When AlGaSSe2 (space group Cc) is calculated with HSEsol, the calculated band gap is 2.7 eV.